H interstitial in 3:1:2 (In:Sn:Zn) amorphous In-Sn-Zn oxide (mean over samples) was studied in hybrid DFT (HSE06) (remark: a learned potential made the glass; the activation energy is too high, to judge by measurements on In-Ga-Zn oxides), where its effective long-range hopping barrier with the deepest site as energy zero, charge +1 equals 1.18 eV.